DFT results

HSE06+D3(BJ) gives C14H8AuSb6O2 [P-1] (at 3 GPa) a volume of 13 Å³/atom.

PBEsol gives hexagonal Sb3S3O [P63/m] (remark: doubtful) a density of states within about 0.4 eV of the Fermi level of 0.277 states/eV per atom.

PBEsol predicts that trigonal Ag8Pd [P-3m1] has a density of states within about 0.2 eV of the Fermi level of 0.294 states/eV per atom.

PET-MAD-S 1.6 (machine-learned potential) gives rhombohedral calcium silicofluoride [R-3] a bulk modulus of 14 GPa.

r2SCAN predicts that rhombohedral Cs4HgP2 [R-3m] has a formation energy of -0.5 eV/atom.

PBEsol gives In3Ga4P6As [Cm] (-0.75% biaxial strain in the (100) plane) a hole mass (harmonic mean over directions) of 0.159 m_e, an energy relative to the unstrained cell of 1.257 meV/atom and a mean in-plane stress, positive in tension of -1.118 GPa.

rev-vdW-DF2 gives trigonal GeSn3S5Te3 [P3m1] a volume of 26 Å³/atom.

PBEsol+DMFT gives LiMoPO [Pmma] (on the lattice of LiMnPO) a largest lasting moment of a d shell in the paramagnet of 0.583 μB, a largest instantaneous moment of a d shell of 1.805 μB and a mass enhancement of the quasiparticles of 1.581.